polar orthorhombic (Pca21) Hf0.5Zr0.5O2 with Ba on 6.25% of the cation sites and W on 6.25% of the cation sites, stress-free, one quasi-random Hf14Zr14Ba2W2O64 cell, uniform polarization reversal with the polar and spacer layers swapping roles by DFT-r2SCAN (remark: the same calculation in r2SCAN+rVV10 missed its lab check; real films switch at far lower fields) → intrinsic coercive field from the maximum slope of the switching path, forward 4.5 MV/cm, backward-switching intrinsic Ec, from the steepest gradient of the energy–polarization path 6.7 MV/cm